Computed values

Formula  Space group  System  Functional  Result
CoNi3SiGe3  Pm  -  vdW-DF-cx  electronic DOS in a window of about ±0.2 eV centered on the Fermi energy 0.335 states/eV per atom
HfWCSi  R3m  -1% uniaxial strain along [1-100]  WC  electronic DOS in a window of about ±0.2 eV centered on the Fermi energy 0.433 states/eV per atom; Fermi-surface average of vF 3.935 10⁵ m/s
ZrPtSi4  Amm2  at 3 GPa  r2SCAN  electronic DOS in a window of about ±0.2 eV centered on the Fermi energy 0.423 states/eV per atom
monoclinic Nb₂Se₃  P2₁/m  (001) plane strained biaxially by -1%  GFN1-xTB (tight binding)  electronic DOS in a window of about ±0.2 eV centered on the Fermi energy 0.907 states/eV per atom; strain energy per atom 0.576 meV atom⁻¹; average in-plane stress (tensile positive) -0.869 GPa
orthorhombic TaVCN  Pmm2  -  PBE+rVV10L  electronic DOS in a window of about ±0.2 eV centered on the Fermi energy 0.672 states/eV per atom
hexagonal ordered ZrTa₀.₅Nb₀.₅N₂  P6̄m2  -  PBE  electronic DOS in a window of about ±0.2 eV centered on the Fermi energy 0.394 states/eV per atom; arithmetic mean of the Voigt and Reuss shear moduli 157.8 GPa; isotropic Young's modulus in the Voigt–Reuss–Hill (VRH) scheme 399.0 GPa; C11 516.9 GPa; C12 174.6 GPa; C13 148.8 GPa
Sr2HfFeO6  P4/mmm  -  PBEsol  electronic DOS in a window of about ±0.2 eV centered on the Fermi energy 0.310 states/eV per atom; spin polarization around the Fermi energy -84.89 %; largest on-site spin moment 2.311 Bohr magnetons
cubic BiTiO₃  Pm3̄m  under 4 GPa  PBE+U  electronic DOS in a window of about ±0.2 eV centered on the Fermi energy 0.448 states/eV per atom